First-principles data

Q: What does PBEsol give for IrRuSrO₆ (P312)?
A: The atomic volume is 13.7 A^3/atom.

Task: estimate the PET-MAD-S 1.6 (machine-learned potential) result for InRhZr (Amm2).
Answer: atomic volume 18.7 A^3/atom

Q: What does r2SCAN give for Mg3Ge2 (P43212)?
A: The atomic volume is 19.6 A^3/atom.

Q: What does r²SCAN+rVV10 give for Ni₃GeSi₂ (P2₁/m)?
A: The atomic volume is 11.8 A^3/atom.

Q: What does PBEsol give for Sn₇Ti₁₀ (P3̄1m)?
A: The atomic volume is 18.6 A^3/atom.

Q: What does r²SCAN+D3(BJ) give for Ag₂La₂O₅ (C2/m)?
A: The atomic volume is 15.0 A^3/atom.

Q: What does PET-OMAD-S (machine-learned potential) give for NbRbI₅Cl (P1)?
A: The atomic volume is 37.7 A^3/atom.

Task: estimate the PBEsol result for ordered Cs₀.₅K₀.₅NaTe₀.₂₅Se₀.₇₅ (Pm).
Answer: atomic volume 32.3 A^3/atom

Q: What does MACE-MPA-0 (machine-learned potential) give for PtCoW₂ (I4/mmm)?
A: The atomic volume is 14.3 A^3/atom.

Task: estimate the PBEsol result for Co₂CsP₂ (I4/mmm).
Answer: atomic volume 18.9 A^3/atom

Q: What does GFN1-xTB (tight binding) give for ZrSe (I4₁md)?
A: The atomic volume is 22.1 A^3/atom.

Task: estimate the mBEEF result for ZrSiGe (Pm).
Answer: atomic volume 17.1 A^3/atom